First-principles data

Formula  Symmetry  Case  Method  Remark  Result
Fe3PtN  R-3m  P substituting for N, 1 in 7  r2SCAN  -  lattice constant a 5.500 Å; lattice constant c 6.769 Å; mean distance from the doped site to its 6 nearest neighbours 2.161 Å; change in volume per atom 3.826 %
Be2 Se5 Zn3  R3m  -  HISS  -  computed widest gap near the Fermi level 3.430 eV; computed gap between filled and empty levels 3.430 eV
Hf2 S10 Sn1 Ti2  -  As-for-S substitution (next to 1 Sn and 2 Ti) in a sheet, 1/30 substitution  HSE06  -  work function 6.3 eV
As1 Rh1 Zr1(10-10) slab  P-62m  17.2-Å-thick slab  PBEsol  doubtful: the cell's symmetry or starting geometry may have kept it from a lower structure  density of states within about 0.2 eV of the Fermi level 0.575 states/eV per atom
In1 Pt1 Rh2(100) slab  I4/mmm  4.0-Å-thick slab  PBEsol  -  work function 4.8 eV
Sr3HfGe2O9  P-3m1  Si substituting for Ge, 1 in 6  r2SCAN  -  lattice constant a 5.489 Å; lattice constant c 6.753 Å; mean distance from the doped site to its 6 nearest neighbours 1.831 Å; change in volume per atom -1.270 %
Al5 Ga1 N5 P1  R3  -  evGW0@r2SCAN  -  computed widest gap near the Fermi level 3.888 eV; computed gap between filled and empty levels 3.888 eV
Ba1 Ge4 Rh6  P-6m2  neutral vacancy on the Rh sublattice (5-fold site), 33-atom host supercell  TM  -  density of states within about 0.4 eV of the Fermi level 0.421 states/eV per atom
CuC2NH2Br  -  Te-for-Br substitution in a sheet, 25% Te-doped  MGGAC  doubtful  net spin moment of the cell 1 μB
Ge2 Sc1  Cmcm  As-for-Ge substitution (next to 2 Ge and 6 Sc), 1/36 substitution  vdW-DF3-opt1  doubtful  density of states within about 0.4 eV of the Fermi level 0.393 states/eV per atom
Y5PtZn4  P4/mmm  -  PBEsol  -  elastic constant C33 101.6 GPa; elastic constant C44 46.04 GPa; Poisson's ratio (Hill average) 0.286; longitudinal speed of sound in a polycrystal 4.228 km/s; transverse speed of sound in a polycrystal 2.314 km/s; elastic Debye temperature 276.1 K
Al2 In1 Ti3(110) slab  P4/mmm  6.1-Å-thick slab  HSE06  -  computed band gap 0.0 eV
In1 K1 O2  P63/mmc  -  PBEsol  doubtful  hole mass (harmonic mean over directions) 1.690 m_e
Pd2 Ti1 Zn3  P4mm  -  r2SCAN  -  density of states within about 0.2 eV of the Fermi level 0.444 states/eV per atom; spin polarisation near the Fermi level -0.40 %; largest spin moment on one atom 0.527 μB
Pt12 W1  Im-3  neutral vacancy on the Pt sublattice, 26-atom host supercell  r2SCAN  -  density of states within about 0.4 eV of the Fermi level 1.013 states/eV per atom
B4 Ca2 Ni1 Rh4  Fmmm  Hf-for-Ca substitution, 1/8 substitution  vdW-DF2  -  density of states within about 0.4 eV of the Fermi level 0.251 states/eV per atom
ordered Cd0.25Zn0.75S0.625Te0.375  P3m1  In-for-Zn substitution (site 5 of 6), 1/18 substitution  PBEsol  -  computed gap between filled and empty levels 0.000 eV
Al1 Mg1 Pt2(100) slab  I4/mmm  8.2-Å-thick slab  vdW-DF3-opt2  -  density of states within about 0.2 eV of the Fermi level 0.373 states/eV per atom
Ni1 Pt1 Ru1 Ta1  Pmmm  -  PBEsol  -  computed band gap 0.0 eV
Cu1 Mn1 Pt3(001) slab  Cmcm  7.7-Å-thick slab  r2SCAN+rVV10  not the ground state  net moment 0.9 μB per atom
Co1 O8 Re2  P-3m1  ultrathin sheet, 1-layer slab  LDA  -  density of states within about 0.2 eV of the Fermi level 0.494 states/eV per atom; spin polarisation near the Fermi level -100 %; largest spin moment on one atom 2.495 μB
Br6 Ga2 Ra1  R3  ultrathin sheet, 1-layer slab  rVV10  -  hole mass (harmonic mean over directions) 6.585 m_e
CsBrF6  R-3m  (11-20) surface, 5.8 Å film  HSE06  -  ionization potential 8.9 eV
Ag5 Al7 Y1  C2  -  OFR2  -  density of states within about 0.4 eV of the Fermi level 0.256 states/eV per atom